First-principles data

Crystal	System	Theory	¹H principal hyperfine coupling constant (smallest in magnitude) [MHz]	Middle principal ¹H HFC value by magnitude [MHz]	Largest-magnitude eigenvalue of A(¹H) [MHz]
sapphire (Al<sub>2</sub>O<sub>3</sub>)	H<sub>i</sub>–v<sub>Al</sub> pair, charge -1, spin 1/2, about C1 symmetry, nucleus: H with 1 O at 0.98 Å, part of the defect, 2.49 Å from the atom with the most spin	HSE06 hybrid DFT	-4.79	-5.43	9.68